Computed values

Compound, Space group, Functional, Result
CsGaSe2, C2/c, HSE06, calculated min. direct gap 3.53 eV; calculated band gap including spin-orbit coupling 3.50 eV
Zr2GeSeS4, R3m, HSE06, calculated min. direct gap 1.57 eV; calculated band gap including spin-orbit coupling 0.99 eV; ρ_calc 3.54 g/cm3; decomposition energy (negative if stable) 21 meV/atom
MgInAsTe, Pca21, HSE06, calculated min. direct gap 1.83 eV; calculated band gap including spin-orbit coupling 1.65 eV
ordered AlAs0.5P0.5, I-42d, HSE06, calculated min. direct gap 2.14 eV